Within MS2, Al8 Ni1 Sc2 (space group P4/mmm, tetragonal) is found to have a volume of 16.4 Å³ per atom.